Calculated properties

formula	system	functional	remark	result
gaseous PbBr2	name: lead dibromide	binary-encounter-Bethe (BEB) theory on Hartree-Fock orbitals with an ωB97M-V threshold	this method missed its lab check; too low, as an outer core shell is left out	maximum total electron ionization cross section σ_max 12.5 Å²
the reaction Ni(CH2CHCH2)(Cp)* → Ni(CH2CHCH)(Cp)* + H* on Ni/Si-terminated NiSi(010) (axes b < a < c)	-	RPBE//rev-vdW-DF2	this method puts whole depositions too far uphill; an adsorbate's ring lies on the surface, and has nearly left its metal	reaction energy relative to isolated adsorbed species, without coadsorbate interactions -0.58 eV
InGaZnO4 (R3m) with Lu on 11.1% of the Zn sites (1.4×10²¹ cm⁻³)	crystal with Ga and Zn in separate layers, periodic array of neutral dopants, at the undoped r2SCAN lattice, no spin-orbit coupling	r2SCAN	not checked against measurements	E_F relative to the CB edge 1.319 eV
gaseous Fe(acac)	name: (acetylacetonato)iron	CCSD(T)//ωB97X-D3(BJ)	a ground state's spin is unsure	EA (adiabatic) 0.60 eV